Simulation summary

With r2SCAN meta-GGA, we obtain for MoCo3Si3Ge (space group P1) a density of states within about 0.4 eV of the Fermi level of 0.723 states/eV per atom and an energy of mixing from MoCo3Si4 and MoCo3Ge4 in the R3 structure of 26.95 meV/atom. With WC, we obtain for In substituting for Zn in ZnTiSiO5 (space group Cc) (1 in 4) (remark: doubtful: it includes the strain energy of another functional's geometry) a substitution energy of 1.3 eV. With GGA-PBEsol, we obtain for La2PdAs (space group Cmcm, no. 63) a volume of 27 Å³/atom. With HSE06 hybrid DFT, we obtain for GaAlNP (space group Pmn21) a formation energy of -0.5 eV/atom. With PET-OMat-S (machine-learned potential), we obtain for Pd6Pt2ZnCd3 (space group I4mm) a formation energy of -0.3 eV/atom. With PBEsol+DMFT, we obtain for substitutional Al on the Ge site in full-Heusler MnCo2Ge (1 out of 8) a largest lasting moment of a d shell in the paramagnet of 3.421 μB and a largest instantaneous moment of a d shell of 3.597 μB. With EAM (force field), we obtain for the (100) surface of D023 MgAg3 (space group I4/mmm) (6.1 Å film) a surface energy of 0.8 J/m2. Calculations on a RuRh3(0001) slab (space group P63/mmc, no. 194) (8.6 Å thin film) with PET-OMat-S (machine-learned potential) yield a surface energy of 2.2 J/m2.